Compound; Space group; Case; Method; Remark; Result
intermetallic Al2Y; No. 227; Y vacancy; RPBE + transition-state theory with r2SCAN vibrations; the same calculation in r2SCAN missed its lab check on diffusion in compounds; base-10 logarithm of the defect diffusivity in cm²/s at 300 °C -7.5
the Al vacancy on Al/Cu-terminated D513 Cu2Al3(11-20); -; ideal cut; r2SCAN + transition-state theory with r2SCAN vibrations; "this method missed its lab check on pure metals' adatoms; this ideal face wouldn't be stable in equilibrium"; "base-10 logarithm of the defect diffusion coefficient (cm²/s) parallel to [001] at 300 °C -9.1; common logarithm of the surface mass-transport product δD (cm³/s) for diffusion along [001] in stoichiometric material at 100 °C -33.6; common logarithm of the surface mass-transport product δD (cm³/s) for diffusion along [001] in stoichiometric material at 300 °C -25.5; common logarithm of the surface mass-transport product δD (cm³/s) for diffusion along [001] in stoichiometric material at 400 °C -23.2"